Computed values

r2SCAN+SOC predicts that the (100) surface of SnRh2Y in I4/mmm (11.1 Å film) (remark: doubtful: it includes the strain energy of another functional's geometry) has a specific surface energy of 1.22 J m-2.